Computed values

ZrHf₂SSe₅ (space group P3m1) by rVV10 => hole eff. mass (directional harmonic avg.) 0.264 mₑ, Hill shear modulus 23.33 GPa, Hill Young's modulus E_H 57.68 GPa, C11 114.5 GPa, C12 24.46 GPa
CdAl4As4Se (space group R3m) by r²SCAN => hole eff. mass (directional harmonic avg.) 0.305 mₑ
Li₃AgBr₃I (space group Cm) by r2SCAN+SOC (remark: doubtful) => hole eff. mass (directional harmonic avg.) 1.225 mₑ
KRb₂Cu₃AsP (space group R3m) by r2SCAN+D3(BJ)-ATM => hole eff. mass (directional harmonic avg.) 1.166 mₑ, enthalpy of mixing ΔH_mix from the R3̄m end members KRb₂Cu₃P₂ and KRb₂Cu₃As₂ -0.119 meV/atom